Calculated properties

According to DFT-PBEsol, a (11-20)-oriented Sc4Au2CuGa surface (space group R-3m, no. 166) (4.7 Å film) has a surface energy σ of 1.3 J m-2.
According to r2SCAN+SOC, a (100)-oriented Au3Cu surface (space group I4/mmm, no. 139) (9.9 Å film) (remark: doubtful: it includes the strain energy of another functional's geometry) has a surface energy σ of 1.2 J m-2.
At the DFT-HSE06 level, a (11-20)-oriented PtNiAgAl3 surface (space group P3m1, no. 156) (8.6 Å film) (remark: doubtful: it includes the strain energy of another functional's geometry) shows a surface energy σ of 1.4 J m-2.
According to DFT-r2SCAN, the (110) surface of Rh4Co5 (space group I4/mmm) (10.8 Å film) (remark: doubtful: it includes the strain energy of another functional's geometry) has a surface energy σ of 2.1 J m-2.
At the DFT-r2SCAN level, a (001)-oriented Pd8CuGe2 surface (space group Immm, no. 71) (17.2 Å film) shows a surface energy σ of 1.5 J m-2.
At the DFT-r2SCAN level, a (10-10)-oriented Rh2Au3Zn4 surface (space group P-3m1, no. 164) (11.1 Å film) shows a surface energy σ of 1.5 J m-2.
According to DFT (LDA), a (010)-oriented HfIn2 surface (space group Cmmm, no. 65) (20.2 Å film) (remark: doubtful: it includes the strain energy of another functional's geometry) has a surface energy σ of 1.4 J m-2.
At the DFT-HSE06 level, a (010)-oriented Y2PdCuAl4 surface (space group Amm2, no. 38) (10.6 Å film) (remark: doubtful: it includes the strain energy of another functional's geometry) shows a surface energy σ of 1.6 J m-2.
According to DFT-HSE06, the (001) surface of AuSn2 (space group C2/c) (6.4 Å film) (remark: doubtful: it includes the strain energy of another functional's geometry) has a surface energy σ of 0.6 J m-2.
According to DFT-r2SCAN, a (001)-oriented NiWO4 surface (space group P21/c, no. 14) (5.0 Å film) has a surface energy σ of 1.0 J m-2.
At the optPBE-vdW level, a (110)-oriented CaLaNiCu surface (space group Amm2, no. 38) (8.5 Å film) (remark: doubtful: it includes the strain energy of another functional's geometry) shows a surface energy σ of 0.9 J m-2.
According to MACE-MPA-0+D3(BJ) (machine-learned potential), a (100)-oriented RbK2OsO4 surface (space group I-4m2, no. 119) (12.7 Å film) has a surface energy σ of 0.7 J m-2.